DFT results

amorphous Si2N2O with 1.7 NH2, 3.4 OH and 3.4 NH per nm², etch step (*N)(*O)2Si(NH2) + HF(g) + NH3(g) → (*N)(*O)SiF(NH2) + *OH + NH3(g) (HF breaking the Si-O back bond, with NH3 as the proton's relay), at the Si that starts bonded to O at 1.63, O at 1.64, N at 1.71 and N at 1.72 Å, whose 1.63 Å bond breaks, 1.18 nm² cell
functional: r²SCAN+rVV10
remark: its edge-sharing tetrahedra may be unusually reactive; one patch of a glass that a learned potential made; one site of one small amorphous model; the surface is metastable, as it has a lower form
Si–F distance of the newly created bond at the product geometry: 1.59 Å
O–H distance of the newly created bond at the product geometry: 0.97 Å

H-Si(110) surface with each top Si atom singly terminated, etch step (*Si)(*SiH)2Si• + PF5(g) → (*Si)(*SiH)2SiF + PF4(g) (the dangling bond taking F from PF5), 1.25 nm² slab model
functional: r²SCAN+rVV10
Si–F distance of the newly created bond at the product geometry: 1.62 Å